DFT results

At the r2SCAN meta-GGA level, orthorhombic BiInTi [Ima2, No. 46] shows a sizes of spin moments (with spin-orbit coupling, Ti) of 0.80 μB. At the r2SCAN+rVV10 level, trigonal BiCd$_2$CsKSb [P3m1, No. 156] shows a reflectance (450 nm) of 43 %, a reflectance (550 nm) of 38 %, a reflectance (633 nm) of 36 % and a reflectance (650 nm) of 35 %. According to r2SCAN+rVV10 shifted to the HSE06 gap, RbP5 [Pmc21] has a calculated onset above band gap of 0.03 eV, an onset of direct absorption at 10 per μm of 2.70 eV, a direct absorption at 589 nm of 1.8 per μm and an efficiency of an ideal solar cell 0.5 μm thick by direct absorption of 20.5 %. At the r2SCAN+rVV10 level, rhombohedral ordered Ga$_{0.5}$Al$_{0.5}$Bi [R3m, No. 160] shows a volume of 32 Å³/atom.